Formula	Space group	Case	Functional	Remark	Vertical emission energy if radiative (electron capture at charge -1) [eV]	Vertical photoionization energy (electron release from charge -2) [eV]	Vertical emission energy if radiative (hole capture at charge -2) [eV]	Vertical photoionization energy (hole release from charge -1) [eV]
β-Si3N4	P63/m, hexagonal	Ge(Si)–Hf(Si) center, total magnetic moment 1 μB for q = -1 and 0 μB for q = -2, metastable configuration at q = -1	DFT-r2SCAN	it has rearranged away from the named sites; one charge is never the lowest (negative U); such energies were too low in their lab check	1.42	4.01	0.98	3.57